Q: What does B3LYP-D4/C-PCM give for the second intermediate in the aqueous cleavage of the Si-O bond of SiF3-OSiH3 (a cluster model of SiO2) by HF2⁻ (6 further explicit waters, etchant at 1 mol/L, associative path; at this point: adduct)?
A: The Si-O distance (bond to the leaving group) is 1.782 Å.

Task: estimate the B3LYP-D4/C-PCM result for the intermediate in the aqueous cleavage of the Si-O bond of Si(OH)3-OAs(OH)2 (a cluster model of arsenic-doped oxide) by F⁻ with NH4⁺ (3 further explicit waters, etchant at 1 mol/L, its parts already together, associative path; at this point: adduct).
Answer: Si-O distance (bond to the leaving group) 1.758 Å, Si-F distance (new bond) 1.735 Å and angle between the new bond and the bond to the leaving group 178 degrees

Task: estimate the B3LYP-D4/C-PCM result for the second transition state in the aqueous cleavage of the Si-O bond of SiH3-OH by water (3 further explicit waters, in pure water, associative path; at this point: Si-O breaks and 2 H transfers).
Answer: Si-O distance (bond to the leaving group) 1.862 Å and magnitude of the imaginary frequency 240 cm-1

Q: What does B3LYP-D4/C-PCM give for the second intermediate in the aqueous cleavage of the Si-O bond of Si(CH3)F2-OSiH3 (a cluster model of a low-k organosilicate) by HF2⁻ (3 further explicit waters, etchant at 1 mol/L, associative path; at this point: adduct)?
A: The Si-O distance (bond to the leaving group) is 1.895 Å.